DFT results

RhAl3 (Cmcm) was studied in DFT (PBEsol), where its enthalpy of formation equals -0.65 eV atom⁻¹.
Within DFT (PBEsol), MgPbSn2Te4 (#10) is found to have an enthalpy of formation of -0.42 eV atom⁻¹.
Within HSE06 hybrid DFT, KRb4CuO2Se (#123) is found to have an enthalpy of formation of -1.08 eV atom⁻¹.
Within DFT (PBEsol), Ca3Ta2O8 (#12) is found to have an enthalpy of formation of -2.99 eV atom⁻¹.
CaPb3Se4 (#65) was studied in HSE06 hybrid DFT, where its enthalpy of formation equals -1.00 eV atom⁻¹.
Cs3AuO (Pm-3m) was studied in r2SCAN meta-GGA, where its enthalpy of formation equals -0.78 eV atom⁻¹.
Cs2Al2N2S (#12) was studied in TM, where its enthalpy of formation equals -0.84 eV atom⁻¹.
Within DFT (PBEsol), Ba4Ga4AlSi3 (#121) is found to have an enthalpy of formation of -0.36 eV atom⁻¹.
Zr2N (Pnnm) was studied in RPA@r2SCAN, where its enthalpy of formation equals -1.30 eV atom⁻¹.
Within DFT (PBEsol), SnPo (#216) is found to have an enthalpy of formation of 0.15 eV atom⁻¹.
MoGaN2 (#156) was studied in PET-MAD-S 1.6 (machine-learned potential), where its enthalpy of formation equals -0.32 eV atom⁻¹.
LiHfPdGa (#216) was studied in DFT-LDA, where its enthalpy of formation equals -0.66 eV atom⁻¹.
Within rSCAN, Sc3As2S (#164) (remark: doubtful: it includes the strain energy of another functional's geometry) is found to have an enthalpy of formation of -1.80 eV atom⁻¹.
Within SevenNet-l3i5 (machine-learned potential), BeNa2I3Br (#8) is found to have an enthalpy of formation of -1.15 eV atom⁻¹.
Within GAM, Y3NiAl3Ge2 (#189) is found to have an enthalpy of formation of -0.53 eV atom⁻¹.
Within WC, Na2MgH4 (#139) is found to have an enthalpy of formation of -0.21 eV atom⁻¹.